InGaTe₂ (P3̄m1) / r²SCAN+rVV10 / cell volume per atom: 33.2 Å³ per atom
HfTiN₂ (P6̄m2) / rSCAN (remark: doubtful) / average Fermi velocity: 3.999 10⁵ m/s
Cd₂STe (P3m1), +2% biaxial strain in the (0001) plane / DFT-LDA / elastic strain energy: 5.926 meV/atom / mean in-plane stress σ∥ (positive = tensile): 1.613 GPa
Ni₄GeSi₃ (Pm) / GGA-PBE / ΔHf: -0.45 eV/atom